First-principles data

* hexagonal EuAuAs (P63/mmc): SOGGA11 density of electronic states g(E) within roughly 0.4 eV on either side of the Fermi level 2.489 states/eV per atom, spin polarization near EF 94.39 %, largest local magnetic moment (spin contribution) 6.508 μ_B